DFT results

Experiment gives TlCuSe2 (I-42d) a formation enthalpy of -97.2 kJ/mol (298 K, EMF).
Task: estimate the PBEsol result for chalcopyrite TlCuSe2.
Answer: formation energy per atom -0.21 eV per atom

Q: What does PBEsol give for monoclinic SnHfSr2O6 (C2/m) (remark: without LO-TO splitting)?
A: The highest phonon wavenumber at q = 0 (without LO–TO splitting) is 778 cm⁻¹.

Q: What does rVV10 give for tetragonal ZnHg2Cd2S5 (I-4m2) (-1.5% biaxial strain in the (001) plane, other dimensions held)?
A: The calculated direct band gap is 0.348 eV.

Task: estimate the PBEsol result for orthorhombic Sc3GeSe2 (Immm) (-3% uniaxial strain along [100]).
Answer: frequency of the lowest Γ-point optical mode (negative values denote imaginary frequencies) 101.5 cm⁻¹

Q: What does MS0 give for hexagonal LiScO2 (P63/mmc)?
A: The volume per atom is 12.5 A^3/atom.

Task: estimate the HSE06+D3(BJ) result for orthorhombic ordered MgCl1.5Br0.5 (Pmm2).
Answer: calculated energy band gap 5.41 eV

Q: What does HSE06+D3(BJ) give for Hf2SnSSe5 (P3m1) (+2.4% uniaxial strain along [11-20]) (remark: without LO-TO splitting)?
A: The highest phonon wavenumber at q = 0 (without LO–TO splitting) is 308 cm⁻¹.

Q: What does PBEsol give for tetragonal Mo3Ti (P4/mmm)?
A: The formation energy per atom is -0.12 eV per atom.

Q: What does PBEsol give for monoclinic In3AuBa2 (Cm) (-3% biaxial strain in the (001) plane)?
A: The DOS within ~0.2 eV of E_F is 0.684 states/eV per atom, the total energy per atom referenced to zero strain is 12.24 meV/atom and the average in-plane stress (σ_xx + σ_yy)/2 (tensile > 0) is -2.338 GPa.

Task: estimate the r²SCAN result for tetragonal Sb4AlP4As (I-4m2).
Answer: calculated energy band gap 0.00 eV

Task: estimate the HSE06 result for orthorhombic RhCuW2 (Pmm2).
Answer: DOS within ~0.2 eV of E_F 0.475 states/eV per atom and average v_F 5.545 10⁵ m/s

Q: What does PBEsol give for cubic RhV6Si (Pm-3) (remark: without LO-TO splitting)?
A: The highest phonon wavenumber at q = 0 (without LO–TO splitting) is 339 cm⁻¹.